Calculated properties

Q: What does DFT-r2SCAN give for Ir_Ti at the C49-TiSi2(131)/Si(111) interface (1.3 × 10¹⁴ atoms per square centimeter) (remark: another sort of site lies lower; an idealized interface; this method failed its lab check)?
A: The impurity segregation energy at the interface with respect to the C49-TiSi2 bulk is -2.44 eV and the ΔΦBn (doped − undoped) is -0.12 eV.

Task: estimate the r2SCAN+rVV10 with HSE06 band edges result for hexagonal NiSb(0001) deposited on rhombohedral YOF(0001) (remark: this method failed a lab check: a barrier's change between two metals on one substrate).
Answer: Schottky barrier to the conduction band 1.89 eV and Schottky barrier to the valence band 4.77 eV

Task: estimate the DFT-r2SCAN result for C49-TiSi2(021) contact to Si(110) with interstitial copper at the interface (0.6 × 10¹⁴ atoms per square centimeter) (remark: another sort of site lies lower; the contact is strongly strained; an idealized interface; this method failed its lab check).
Answer: E_seg (from bulk Si) -1.93 eV and impurity segregation energy at the interface with respect to the C49-TiSi2 bulk -1.45 eV

Q: What does DFT-r2SCAN give for crystalline Hf3Ta/a-Al2O3, with 7 O/nm² at the interface (remark: a learned potential made the glass)?
A: The work function Φ of the detached electrode is 3.897 eV and the rigid work of separation is 2.208 J/m^2.

Task: estimate the DFT-r2SCAN result for crystalline Hf3MoC4/a-ZrO2, with 2 O/nm² at the interface (remark: a learned potential made the glass).
Answer: work function Φ of the detached electrode 5.392 eV and rigid work of separation 4.164 J/m^2

Task: estimate the r2SCAN+rVV10 result for tetragonal AgAlTe2(110) on a cubic InAs(110) substrate, coincidence cell 2.
Answer: separation work 0.45 J/m^2, shortest cross-interface distance d_min 2.44 Å and dipole at the interface 0.11 eV

Task: estimate the HSE06 with spin–orbit coupling result for Al0.8125Ga0.1875As0.9375P0.0625/InAlP (In fraction 0.5625) (substrate: GaAs(001)).
Answer: conduction-band offset (second layer minus the first layer) 0.004 eV, valence-band offset (first layer minus the second layer) 0.214 eV, calculated bandgap of the first layer 1.984 eV and calculated bandgap of the second layer 2.203 eV

Task: estimate the DFT-r2SCAN result for MoSi2 in contact with Si(110), with segregated Ca.
Answer: interfacial energy per unit area (γ_int) 1.45 J/m^2

Task: estimate the r2SCAN+rVV10 result for tetragonal BaTe2(112) on a cubic SrTe(100) substrate.
Answer: separation work 0.46 J/m^2, shortest film–substrate distance 3.18 Å and interfacial dipole energy 0.36 eV

Task: estimate the DFT-r2SCAN result for tin occupying germanium or silicon sites at the interface of silicon grown on (001)-oriented Si0.75Ge0.25 (1.66 × 10¹⁴ atoms per square centimeter) (remark: the alloy is an ordered stand-in).
Answer: ΔE_seg (Si0.75Ge0.25 bulk → interface) -0.01 eV, E_seg (from bulk Si) -0.02 eV, energy to move the impurity from the Si0.75Ge0.25 interior to the silicon interior 0.01 eV and change in the band offsets of Si relative to Si0.75Ge0.25 0.00 eV

Q: What does DFT-r2SCAN give for Ta2Si on Si(001), with segregated In?
A: The interfacial energy per unit area (γ_int) is 1.49 J/m^2.

Q: What does r2SCAN+rVV10 with HSE06 band edges give for a cubic Sr3BiN(110)/hexagonal AlN(11-20) heterostructure?
A: The valence-band offset (film minus the substrate) is 3.86 eV and the conduction-band offset (film minus the substrate) is -1.06 eV.